Formula & Symmetry & Functional & Remark & Energy of mixing ΔE_mix (reference states: Pt8In and Pd8In, both in space group I4/mmm) [meV atom⁻¹] \\
\hline
tetragonal Pd4Pt4In & I4/mmm & LAK & doubtful: it includes the strain energy of another functional's geometry & -29.92 \\